Computed values

compound	symmetry	system	functional	remark	result
rubidium lithium yttrium chloride (RbLi₂YCl₆)	R3̄, no. 148	-	rev-vdW-DF2	doubtful: it includes the strain energy of another functional's geometry	formation energy -2.26 eV per atom
iron bismuth tin oxide (FeBi₂SnO₆)	P2₁/c, no. 14	(010) face, 6.0 Å thin film	PBEsol+U	-	net spin moment 0.40 Bohr magnetons per atom
intermetallic Ti₄Co₅Ag(110) surface	P4/mmm, no. 123	6.3 Å thin film	r²SCAN+rVV10	-	work function Φ 4.49 eV
intermetallic PtIn₅	I4/mcm, no. 140	neutral In vacancy (10-fold site), 24-atom cell, Pt-rich growth conditions	r2SCAN	doubtful	energy of formation 0.12 eV
intermetallic Hf₂Ti₃Rh	R3̄m, no. 166	neutral Hf vacancy, 24-atom supercell	PBEsol	-	N(E) within ~0.4 eV of E_F 1.315 states/eV per atom
MgZn3Se3Te	P3m1	(11-20) surface, 10.3 Å film	HSE06	-	CBM depth below vacuum 3.36 eV
Mg8LaAg4	I4/mmm	Pb substituting for Ag, 12.5% Pb	MS-B86bl	-	N(E) within ~0.4 eV of E_F 0.460 states/eV per atom
NiAs-type NbS(101̄0) surface	P6₃/mmc, no. 194	8.5 Å thin film	PBEsol	-	surface energy σ 1.17 J/m2
intermetallic NbRuAu(100) surface	Cmcm, no. 63	6.1 Å thin film	r2SCAN	-	surface energy σ 2.11 J/m2
La2AgGa2	C2/m	neutral Ga vacancy (9-fold site), 30-atom cell, from the pure elements	HSE06	doubtful: it includes the strain energy of another functional's geometry	energy of formation 1.93 eV
Ag2HgGeTe4	I-4	-	HSE06	-	computed bandgap 0.52 eV
Ag2PbBr4	C2/m	Cl substituting for Br (2-fold site), 1 in 16	r2SCAN	-	unit-cell parameter a 12.60 Å; cell length b 4.545 Å; lattice parameter c 7.849 Å; average bond length at the dopant site (2 nearest neighbors) 2.577 Å; per-atom volume change ΔV/V_0 -1.034 %
Zr₄V₂C₃N₃	P3m1, no. 156	-	OFR2	-	N(E) within ~0.4 eV of E_F 0.423 states/eV per atom; electron spin polarization in an energy window around E_F 21.33 %; highest spin moment of any atom 1.525 Bohr magnetons
Ba2Pt5Ga4	Fmmm	neutral Pt vacancy (site 2 of 3), 33-atom cell	HSE06	-	N(E) within ~0.4 eV of E_F 0.334 states/eV per atom
HfGe2Si3N8	C2/m	neutral N vacancy (next to 2 Ge and 2 Si), 56-atom cell	r2SCAN	-	average outward displacement of the defect's nearest neighbors 0.296 Å; max. displacement of host atoms 1.141 Å
MnAu3Cu4	Pmma	Ga substituting for Cu (site 1 of 2), 1 in 16	r2SCAN	-	unit-cell parameter a 8.886 Å; cell length b 5.597 Å; lattice parameter c 4.623 Å; average bond length at the dopant site (12 nearest neighbors) 2.749 Å; per-atom volume change ΔV/V_0 0.778 %
molybdenum rhenium tin sulfide (MoReSn₂S₈)	P1, no. 1	Sb at the Sn position (site 1 of 2), 1-in-6 replacement	rVV10	-	N(E) within ~0.4 eV of E_F 0.376 states/eV per atom
intermetallic BaPtPdIn₂	P4/nmm, no. 129	neutral Ba interstitial, 30-atom cell, chemical potentials of the pure elements	PBEsol	-	energy of formation 1.97 eV
NbMoWCrN2	P4mm	-	PBEsol	-	unit-cell parameter a 3.037 Å; lattice parameter c 7.576 Å; calculated density 10.76 g/cm^3; average distance from each atom to its closest neighbor 2.079 Å; avg. NN distance (Mo) 2.154 Å; avg. NN distance (W) 1.989 Å
intermetallic CaCo₄In₆(100) surface	I4̄2m, no. 121	9.9 Å thin film	HSE06	doubtful: it includes the strain energy of another functional's geometry	surface energy σ 0.99 J/m2
strontium vanadium oxide (SrV₃O₈)	C2/m, no. 12	-	PBEsol	without LO-TO splitting	highest optical phonon frequency at Γ 945 1/cm
Y₃Sb₂Te	-	(101̄0) thin film, thickness ≈ 11 Å, indexed as {211} in the underlying cubic cell, Sc substituted for the outermost Y	r2SCAN	-	work function Φ 3.93 eV
barium manganese nitride (BaMnN₃)	Cmcm, no. 63	(100) face, 6.2 Å thin film	HSE06	doubtful: it includes the strain energy of another functional's geometry	surface energy σ 0.64 J/m2
LaRhNiSnAs	P4/nmm, no. 129	-	PET-OMat-S (machine-learned potential)	without LO-TO splitting	highest optical phonon frequency at Γ 226 1/cm
hafnium aluminum carbide (HfAlC₂)	P4/mmm, no. 123	(110) face, 6.8 Å thin film	optB88-vdW	-	N(E) within ~0.2 eV of E_F 0.635 states/eV per atom
Si5C	Cm	Sb substituting for Si (site 3 of 10), 1 in 30	PBEsol	-	ΔE_sub 1.55 eV
lanthanum scandium palladium oxide (La₂ScPdO₆)	C2/m, no. 12	neutral interstitial H, 30-atom supercell	PBEsol	doubtful: the average over energy may be far from the value at the Fermi level itself, and can even change the other way	N(E) within ~0.4 eV of E_F 0.168 states/eV per atom
Pd2AuGa2	P4/mbm	Zn substituting for Au, 1 in 6	HSE06	doubtful	N(E) within ~0.4 eV of E_F 0.204 states/eV per atom
LaSc2BiO6	Pmm2	Sb substituting for Bi, 1 in 4	r²SCAN+SOC	doubtful: it includes the strain energy of another functional's geometry	ΔE_sub -0.59 eV
CuGe₃As₄	Pmn2₁, no. 31	-	r2SCAN	doubtful: the k-mesh, or the interpolation on it, may be too coarse	unit-cell parameter a 8.407 Å; cell length b 6.645 Å; lattice parameter c 6.438 Å
calcium hafnium platinum phosphide (Ca₂HfPt₇P₃)	I4̄m2, no. 119	neutral Hf on the Ca site, 26-atom supercell	r2SCAN	-	N(E) within ~0.4 eV of E_F 0.358 states/eV per atom
cadmium manganese bromide (CdMn₂Br₆)	-	S at the Br position in a sheet, 1-in-24 replacement	HSE06	doubtful: it includes the strain energy of another functional's geometry	ΔE_sub 2.23 eV